We ran r2SCAN+rVV10 on trigonal LiLa3Y3Al3Se14(2-1-11) surface in P3 and found that its E_surf is 0.7 J m-2.
We ran r²SCAN on Al2B3 in R-3m (spin-orbit: if heavy) and found that its electrical resistivity due to phonon scattering at room temperature in the direction of highest conductivity (r²SCAN plus any spin-orbit coupling correction) is 5.34 μΩ·cm, its ρ_max/ρ_min over directions (r2SCAN, SOC-corrected where applicable) is 1.38, its phonon-limited resistivity at 77 K from the Ziman formula (r2SCAN, including any spin-orbit correction) is 0.34 μΩ·cm, its relative increase in electron-phonon resistivity with temperature at room temperature in r²SCAN (spin-orbit correction included, if any) is 0.488 % per K, its Drude relaxation time at room temperature (r2SCAN, with any spin-orbit correction) is 11.3 fs and its ωp (r2SCAN + SOC correction, if any) is 8.60 eV.
When orthorhombic Os2Ga5Al in Cmm2 is calculated with r²SCAN, the bulk modulus B is 136 GPa.
We ran r²SCAN on CaCeN2 in I41/amd and found that its E_f is -1.5 eV/atom.
We ran r²SCAN on half-Heusler TiNiPb in F-43m and found that its cell volume per atom is 18 Å3/atom.
When tetragonal Ta5Al3 in P-4m2 is calculated with r²SCAN, the E_f is -0.2 eV/atom.
We ran r2SCAN+rVV10 on the (111) surface of HgPtSe in F-43m (remark: perhaps lowered by a distortion) and found that its E_surf is 0.6 J m-2.
We ran perturbation theory (r2SCAN) on monoclinic Ag2CdSiTe3S in Cm and found that its ε∞ used in AMSET is 8.4.